Computed values

bare Au(111), ordered monolayer of the phosphonic acid C6H6F9O3P (R-PO(OH)2 → RPO3H* + ½ H2, R = 1H,1H,2H,2H-perfluorohexyl), 3.43 molecules per nm², 1 per cell; optB88-vdW on rev-vdW-DF2 geometries (remark: not checked against measurements; without the herringbone reconstruction); reaction energy per molecule (from the uncoated surface and the gas, negative if favourable): -1.16 eV
body-centered cubic Nb, diffusion of the Ta(Nb)-v(Nb) complex, path: the lowest for long-range travel; PBEsol (remark: an unconfirmed saddle; this method missed its lab check); lowest principal value of the saddle's elastic dipole less the ground state's orientation average (positive if it expands the crystal): -6.3 eV; middle principal value of the saddle's elastic dipole less the ground state's orientation average (positive if it expands the crystal): 2.7 eV; highest principal value of the saddle's elastic dipole less the ground state's orientation average (positive if it expands the crystal): 2.7 eV
indium zinc oxide (amorphous, 1 In per 5 Zn), Zn atom (bonded to 4 O at 1.95 to 2.01 Å), pristine, quenched model 3; LAK on r2SCAN geometries (remark: such values missed their lab check; a learned potential made the glass); quadrupole coupling C_Q of ⁶⁷Zn: 20.2 MHz
gaseous nPrNH2, name: propylamine; G0W0@ωB97X-D3(BJ)//ωB97X-D3(BJ); binding energy of occupied level 7 (counted from the highest, with levels of like energy grouped): 15.5 eV; binding energy of occupied level 8 (counted from the highest, with levels of like energy grouped): 15.5 eV; binding energy of occupied level 9 (counted from the highest, with levels of like energy grouped): 17.2 eV; binding energy of occupied level 10 (counted from the highest, with levels of like energy grouped): 19.8 eV
monoclinic HfO2 in P21/c, silicon–magnesium complex (Si(Hf)–Mg(Hf)), charge -1, spin 1/2, about C1 symmetry, nucleus: Hf with 7 O at 2.00 to 2.26 Å, 2.2 Å from the atom with the most spin; DD-PBE0 on HSE06 geometries (remark: this charge is never the stable one; the isotropic part lacks core polarization); isotropic ¹⁷⁷Hf hyperfine coupling a: -20.3 MHz; axial ¹⁷⁷Hf hyperfine coupling b (A∥ = a + 2b): -0.64 MHz
clean β-Ga2O3(010) slab, surface Ga atom (bonded to 5 O; 1.7 Å below the adsorbate-free surface's top heavy atom) beside reacted AlCl3 (split into AlCl2 (on Ga and O) and Cl (on Ga)), surface concentration Γ = 0.73 nm⁻²; PBEsol ΔSCF on r2SCAN+rVV10 geometries (remark: its lab check passed, but had no case like this; the surface is metastable, as it has a lower form; its calibration, in a metal, may not carry over; other products may be lower); core-level Ga 2p3/2 binding energy (from the vacuum level of the adsorbate-free surface, calibrated to one measured line): 1123.42 eV
amorphous SiO2 capped with amorphous Al2O3, O atom (bonded to 3 Al at 1.78 to 1.84 Å; 2.5 Å from the defect's centre; 5.3 Å into the amorphous Al2O3 from the interface) at an O vacancy (charge 0; 5.2 Å into the amorphous Al2O3 from the interface) in a stack; HSE06 ΔSCF (remark: atoms' shifts narrowly missed their lab check; one small model of the interface); core-level O 1s binding-energy shift (relative to the same atom without the defect): -0.31 eV
α-cristobalite SiO2(101) terminated by 4.9 non-geminal single silanol groups per nm², reaction O-Fe(C5H5)* + HCOOH → O-Fe(O2CH)* + CpH (co-reactant's ligand exchange; following O-H* + FeCp2 → O-Fe(C5H5)* + CpH; the grafted Fe is bonded to one O and one OH of the surface), periodic surface cell, 1.63 nm²; r2SCAN+rVV10 (remark: not checked against measurements); adsorption energy before reaction (negative if bound): -0.92 eV; reaction energy (from the separated reactants to the separated products): -0.18 eV; reaction energy (from the separated reactants to the adsorbed products, before desorption): -1.00 eV; desorption energy of the gaseous product: 0.81 eV
indium zinc oxide (amorphous, 1 In per 2 Zn), O atom (bonded to 1 In and 3 Zn; 3.31 Å from the defect) at an O vacancy holding one H (charge +1; as H on metal; the missing O was bonded to 2 In and 2 Zn; nearest metals Zn at 1.9 Å, In at 2.3 Å, Zn at 2.6 Å, In at 2.7 Å and Zn at 3.1 Å); LAK on r2SCAN geometries (remark: such values missed their lab check; a learned potential made the glass); quadrupole coupling C_Q of ¹⁷O: -2.30 MHz
amorphous Ga-Zn oxide (Ga:Zn = 1:2), Ga atom (bonded to 6 O at 1.90 to 2.30 Å), defect-free, quenched sample 5; LAK on r2SCAN geometries (remark: such values missed their lab check; a learned potential made the glass); quadrupole coupling C_Q of ⁷¹Ga: -17.0 MHz
amorphous In2O3, O atom (neighbours In at 2.08 Å (which has 5 O), In at 2.20 Å (6 O), In at 2.29 Å (5 O), In at 2.45 Å (6 O); 2.32 Å from the defect) at an O vacancy (charge +2; the missing O was bonded to 4 In; nearest metals In at 2.5 Å, In at 2.5 Å, In at 2.5 Å, In at 2.7 Å and In at 3.5 Å); r2SCAN with half a core hole (remark: such values missed their lab check; a learned potential made the glass); shift of the onset of the O K-edge absorption (relative to the same atom without the defect): -0.86 eV; shift of the centroid of the O K-edge absorption (relative to the same atom without the defect): -0.47 eV
Mo(N(CH3)2)3 adsorbed on Si-terminated tetragonal MoSi2(112) precovered with 1.2 N(CH3)2 per nm², cell cross-section 1.65 nm^2; r2SCAN+rVV10//rev-vdW-DF2 (remark: the same calculation in rev-vdW-DF2 missed its lab check on clean surfaces); formation energy (against Mo(s), CH4(g), NH3(g) and H2(g)): 3.38 eV; change in adsorption energy from the clean surface (positive if weaker): -0.03 eV